{"compound": "AgAlO2", "space_group": "Pna21", "system": "+1% biaxial strain in the (001) plane", "method": "DFT-HSE06", "onset of strong absorption (10 per μm) [eV]": 4.991, "reflectance at 589 nm [%]": 9.312, "refractive index at 589 nm": 1.878, "extinction coefficient at 589 nm": 0.000, "refractive index at 193 nm": 2.084, "extinction coefficient at 193 nm": 0.499}